{"formula": "Hf2NbN2", "sg": "R3m", "xc": "DFT (r2SCAN)", "mean density of states in a window of roughly ±0.2 eV centred on EF [states/eV per atom]": 0.350, "orientationally averaged unscreened plasma frequency [eV]": 2.930, "basal-plane Drude plasma energy ħω_p [eV]": 2.992, "bare c-axis plasma frequency ωp,c [eV]": 2.800, "⟨ρλ⟩ (orientational average) [10⁻¹⁶ Ω m²]": 21.32, "(ρλ)_ab [10⁻¹⁶ Ω m²]": 20.35}
{"formula": "Pd3Cu5", "sg": "Cmmm, no. 65", "case": "+1.6% axial strain in the [001] direction", "xc": "DFT (r2SCAN)", "mean density of states in a window of roughly ±0.2 eV centred on EF [states/eV per atom]": 0.362, "E_strained − E_unstrained [meV/atom]": 0.548, "σ_uniaxial (tensile > 0) [GPa]": 0.863}
{"formula": "L12 VPd3", "case": "biaxial ε∥ = +1.6%, (111) plane", "xc": "DFT-PBEsol", "remark": "not the ground state", "mean density of states in a window of roughly ±0.2 eV centred on EF [states/eV per atom]": 1.173, "mean magnitude of the group velocity on the Fermi surface [10⁵ m/s]": 2.168, "spin polarisation near the Fermi level [%]": 89.16, "largest local spin magnetic moment μ_spin [Bohr magnetons]": 1.348, "average in-plane normal stress (+ tensile, − compressive) [GPa]": 6.107}
{"formula": "Pt5Au", "sg": "P4/mmm", "xc": "hybrid DFT (HSE06)", "mean density of states in a window of roughly ±0.2 eV centred on EF [states/eV per atom]": 0.659}
{"formula": "VWIrPt", "sg": "Pmmm, no. 47", "xc": "MS0", "mean density of states in a window of roughly ±0.2 eV centred on EF [states/eV per atom]": 0.468, "mean magnitude of the group velocity on the Fermi surface [10⁵ m/s]": 6.083}
{"formula": "ZrSeTe", "sg": "C2/m", "case": "+1.6% uniaxial strain along [100]", "xc": "BEEF-vdW", "mean density of states in a window of roughly ±0.2 eV centred on EF [states/eV per atom]": 0.145}
{"formula": "Au4SnSiBi4", "sg": "Pm", "case": "+0.75% biaxial strain in the (001) plane", "xc": "OFR2", "mean density of states in a window of roughly ±0.2 eV centred on EF [states/eV per atom]": 0.473}
{"formula": "HfTiTe4", "sg": "P2/m, no. 10", "xc": "optB88-vdW", "mean density of states in a window of roughly ±0.2 eV centred on EF [states/eV per atom]": 0.374, "Hill-averaged shear modulus GH [GPa]": 18.39, "polycrystalline Young's modulus (Hill) [GPa]": 45.72, "Poisson's ratio from the Hill-averaged bulk and shear moduli": 0.243}
{"formula": "VCr3B2", "sg": "Fmm2, no. 42", "case": "+1.6% axial strain in the [001] direction", "xc": "DFT-PBEsol", "mean density of states in a window of roughly ±0.2 eV centred on EF [states/eV per atom]": 0.831, "E_strained − E_unstrained [meV/atom]": 3.271, "σ_uniaxial (tensile > 0) [GPa]": 6.945}
{"formula": "Bi2Pd", "sg": "Fm-3m", "xc": "DFT (r2SCAN)", "mean density of states in a window of roughly ±0.2 eV centred on EF [states/eV per atom]": 0.326, "mean magnitude of the group velocity on the Fermi surface [10⁵ m/s]": 8.477}
{"formula": "α-Sn", "sg": "Fd-3m, no. 227", "case": "external pressure of 1 GPa", "xc": "DFT (r2SCAN)", "mean density of states in a window of roughly ±0.2 eV centred on EF [states/eV per atom]": 0.024}
{"formula": "LiBaN", "sg": "P42/mmc, no. 131", "xc": "DFT (LDA)", "mean density of states in a window of roughly ±0.2 eV centred on EF [states/eV per atom]": 0.107}
{"formula": "Ag3Ga2", "sg": "P-3m1", "xc": "HISS+SOC", "mean density of states in a window of roughly ±0.2 eV centred on EF [states/eV per atom]": 0.188}
{"formula": "Ti3Zn2Ge", "sg": "P4/mmm", "xc": "DFT (LDA)", "mean density of states in a window of roughly ±0.2 eV centred on EF [states/eV per atom]": 0.896, "largest local spin magnetic moment μ_spin [Bohr magnetons]": 0.000}
{"formula": "Zr4PdHg", "sg": "P4/mmm", "xc": "DFT (LDA)", "mean density of states in a window of roughly ±0.2 eV centred on EF [states/eV per atom]": 0.747}
{"formula": "Y2TeSe3", "sg": "P-4m2", "xc": "DFT-PBEsol", "mean density of states in a window of roughly ±0.2 eV centred on EF [states/eV per atom]": 0.165, "Hill-averaged shear modulus GH [GPa]": 31.92, "polycrystalline Young's modulus (Hill) [GPa]": 84.20, "elastic tensor component C11 [GPa]": 116.6, "elastic tensor component C12 [GPa]": 74.49, "elastic tensor component C13 [GPa]": 42.63}
{"formula": "HfCu3", "sg": "Pm-3m, no. 221", "xc": "optB88-vdW", "mean density of states in a window of roughly ±0.2 eV centred on EF [states/eV per atom]": 1.071, "mean magnitude of the group velocity on the Fermi surface [10⁵ m/s]": 3.253}
{"formula": "CoGeSi", "sg": "F-43m, no. 216", "xc": "hybrid DFT (HSE06)", "mean density of states in a window of roughly ±0.2 eV centred on EF [states/eV per atom]": 0.290, "mean magnitude of the group velocity on the Fermi surface [10⁵ m/s]": 9.222}
{"formula": "Ti2CuAl5", "sg": "P4/mmm, no. 123", "xc": "hybrid DFT (HSE06)", "mean density of states in a window of roughly ±0.2 eV centred on EF [states/eV per atom]": 0.639}
{"formula": "CsCl-type LaZn", "xc": "PBEsol+SOC", "mean density of states in a window of roughly ±0.2 eV centred on EF [states/eV per atom]": 1.016, "mean magnitude of the group velocity on the Fermi surface [10⁵ m/s]": 4.197}
{"formula": "RuPdO2", "sg": "R-3m, no. 166", "xc": "vdW-DF-cx", "mean density of states in a window of roughly ±0.2 eV centred on EF [states/eV per atom]": 0.740, "mean magnitude of the group velocity on the Fermi surface [10⁵ m/s]": 3.279}
{"formula": "BaIn2Ga2", "sg": "I4/mmm", "case": "at 2 GPa", "xc": "AM05", "mean density of states in a window of roughly ±0.2 eV centred on EF [states/eV per atom]": 0.221}
{"formula": "K2VI3F", "sg": "Immm, no. 71", "xc": "PBEsol+SOC", "mean density of states in a window of roughly ±0.2 eV centred on EF [states/eV per atom]": 0.411, "largest local spin magnetic moment μ_spin [Bohr magnetons]": 2.629, "maximum magnitude of the site-projected orbital moment [Bohr magnetons]": 0.032}
{"formula": "hcp Ru", "xc": "DFT (LDA)", "mean density of states in a window of roughly ±0.2 eV centred on EF [states/eV per atom]": 0.746, "mean magnitude of the group velocity on the Fermi surface [10⁵ m/s]": 7.152}